## the reaction Ru(C2H5)Cp(CO)2(g) + 16 N2O(g) → Ru(s) + 9 CO2(g) + 5 H2(g) + 16 N2(g)
CCSD(T) with measured sublimation enthalpies results
change in enthalpy on reaction, ΔH, at 298 K: -48.49 eV

## reaction Mo(C6H6)(CO)3(g) + 3/2 (CH3)2NNH2(g) → Mo(s) + C6H6(g) + 3/2 HN(CH3)2(g) + 3/2 CO2(g) + 3/2 HCN(g)
ωB97M-V with measured sublimation enthalpies results
remark: this method missed its lab check
change in enthalpy on reaction, ΔH, at 298 K: -1.78 eV